When BaTi2O5 (space group C2) (-3.6% biaxial strain in the (100) plane, other dimensions held) is calculated with PET-OMat-S+D3(BJ) (machine-learned potential), the energy relative to the unstrained cell is 33.46 meV/atom and the mean in-plane stress, positive in tension is -12.96 GPa.
We ran PET-OMat-S (machine-learned potential) on ordered Ta0.75Nb0.25C (space group Cmmm, orthorhombic) (-3% [001] uniaxial strain) and found that its energy relative to the unstrained cell is 13.25 meV/atom and its uniaxial stress, positive in tension is -12.99 GPa.
When CsRbSnI6 (space group F-43m) (+2.25% uniaxial strain along [111], other dimensions held) is calculated with DFT (PBEsol), the energy relative to the unstrained cell is 1.281 meV/atom and the uniaxial stress, positive in tension is 0.426 GPa.
We ran DFT (PBEsol) on ilmenite-type MgTiO3 (-1% [11-20] uniaxial strain) and found that its energy relative to the unstrained cell is 0.885 meV/atom and its uniaxial stress, positive in tension is -2.485 GPa.
When ordered W0.25Mo0.75S2 (space group Pmm2, orthorhombic) (under biaxial strain of +1% in the (010) plane) is calculated with PET-OMAD-S+D3(BJ) (machine-learned potential), the energy relative to the unstrained cell is 3.064 meV/atom and the mean in-plane stress, positive in tension is 2.948 GPa.
When a two-dimensional crystal of ordered MoS0.5Se1.5 (uniaxial Δa/a0 = +4% at fixed transverse dimensions, with a the shortest lattice vector) is calculated with GFN1-xTB (tight binding), the energy relative to the unstrained cell is 11.61 meV/atom and the uniaxial stress, positive in tension is 2.755 N/m.
We ran DFT (PBE) on NbNO (space group I4_1md, tetragonal) (-1% [110] uniaxial strain) and found that its energy relative to the unstrained cell is 0.766 meV/atom and its uniaxial stress, positive in tension is -1.738 GPa.
When TlInN2 (space group P3m1) (+1% biaxial strain in the (10-10) plane) is calculated with DFT (PBE), the energy relative to the unstrained cell is 1.810 meV/atom and the mean in-plane stress, positive in tension is 1.633 GPa.
When AlN (space group Fm-3m) (+2% uniaxial strain along [111], other dimensions held) is calculated with MEAM (force field), the energy relative to the unstrained cell is 6.568 meV/atom and the uniaxial stress, positive in tension is 12.07 GPa.
We ran DFT (PBEsol) on Mg2CdZn3O6 (space group R3) (+2.4% uniaxial strain along [0001]) and found that its energy relative to the unstrained cell is 2.437 meV/atom and its uniaxial stress, positive in tension is 2.783 GPa.
When W2MoO9 (space group Cmmm) (+1% biaxial strain in the (001) plane) is calculated with DFT (PBEsol), the energy relative to the unstrained cell is 3.609 meV/atom and the mean in-plane stress, positive in tension is 4.469 GPa.
We ran MACE-MPA-0 (machine-learned potential) on cubic Y2O3 ((001) biaxial strain, ε∥ = +2.4%, ε⊥ = 0) and found that its energy relative to the unstrained cell is 16.22 meV/atom and its mean in-plane stress, positive in tension is 6.718 GPa.